{"compound": "monoclinic Ru2Cl3Br3", "space_group": "Pm, No. 6", "system": "neutral Br-on-Cl antisite (site 5 of 6), 32-atom supercell, referenced to the pure elements", "method": "DFT (PBE)", "remark": "doubtful: it includes the strain energy of another functional's geometry", "E_f [eV]": 0.28}